In the lab, InN (P63mc) shows a density of 6.88 g/cm³.
Q: What does r²SCAN give for rock-salt indium mononitride (Fm3̄m, cubic)?
A: The a is 4.662 angstrom, the theoretical density is 8.446 g/cc, the average nearest-neighbor distance ⟨dNN⟩ is 2.331 angstrom and the mean In–neighbor distance (6 nearest neighbors) is 2.331 angstrom.

Q: What does PBEsol give for Ga₇AlAs₄Sb₄ (P3m1, trigonal)?
A: The formation energy per atom is -0.17 eV atom⁻¹.

Q: What does PW91 give for a (111)-oriented surface of fcc gold (slab thickness = 9.4 Å)?
A: The density of electronic states g(E) within roughly 0.2 eV on either side of the Fermi level is 0.304 states/eV per atom.

Q: What does vdW-DF-cx give for Hg₂PI (R3m, rhombohedral)?
A: The lowest zone-center optical phonon frequency (negative if imaginary) is 28.05 cm^-1.

Task: estimate the PBEsol result for Si₂CGe (P3m1, trigonal).
Answer: volume 15.1 Å³/atom

Task: estimate the LDA result for ordered Ga₀.₇₅Al₀.₂₅N (Cm, monoclinic) (remark: doubtful: it includes the strain energy of another functional's geometry).
Answer: formation energy per atom -1.05 eV atom⁻¹

Q: What does r²SCAN give for an isolated sheet of chromium(III) oxide chloride (CrOCl)?
A: The magnetization M is 1.00 μB per atom.

Q: What does PBE give for intermetallic PdPt₅Ga₂ (I4/mmm, tetragonal)?
A: The formation energy per atom is -0.43 eV atom⁻¹.

Task: estimate the MACE-MPA-0 (machine-learned potential) result for a (100)-oriented surface of ordered Ge₀.₇₅Si₀.₂₅ (C2/m, monoclinic) (6.5 Å thick hydrogen-passivated film).
Answer: surface energy referenced to the bulk and molecular H₂ 0.267 J m-2

Task: estimate the PBE result for a (110)-oriented surface of titanium tungsten silicide (TiWSi₄) (F222, orthorhombic) (slab thickness = 6.1 Å).
Answer: density of electronic states g(E) within roughly 0.2 eV on either side of the Fermi level 0.608 states/eV per atom

Q: What does PBE give for a (110)-oriented surface of zinc-blende aluminium antimonide (slab thickness = 10.9 Å) (remark: doubtful: it includes the strain energy of another functional's geometry)?
A: The surface energy σ is 0.59 J m-2.

When undoped Mg2Si (antifluorite, Fm-3m) is measured, the band gap is 0.77 eV (0 K, indirect).
Q: What does r²SCAN give for Ag substituting for Mg in Mg2Si (Fm-3m) (1 in 32)?
A: The theoretical width of the largest electronic gap close to EF is 0.473 eV and the theoretical E_gap (HOMO-LUMO) is 0.000 eV.

Task: estimate the PBEsol result for the (11-20) surface of GaAlNP (P3m1) (6.9 Å film).
Answer: surface energy σ 0.46 J m-2

Task: estimate the PBE result for distorted perovskite calcium hafnium sulfide (remark: doubtful: it includes the strain energy of another functional's geometry).
Answer: formation energy per atom -1.84 eV atom⁻¹

Task: estimate the PBEsol+D3 result for a (001)-oriented surface of CdSe₂O₅ (C2/c, monoclinic) (slab thickness = 10.4 Å).
Answer: valence band maximum below the vacuum level 6.55 eV

Q: What does PBEsol give for a (100)-oriented surface of intermetallic CaGa (Cmcm, orthorhombic) (slab thickness = 5.9 Å)?
A: The average nearest-neighbor distance ⟨dNN⟩ is 2.827 angstrom, the distance between the top and bottom atomic planes of the slab is 3.934 angstrom and the minimum interatomic distance is 2.571 angstrom.